Compound & Symmetry & System & Theory & Substitution energy [eV] \\
\hline
hexagonal CsMgI$_{3}$ & P6$_{3}$/mmc & Br$_\text{I}$ center, 1-in-18 replacement & r2SCAN & -0.61 \\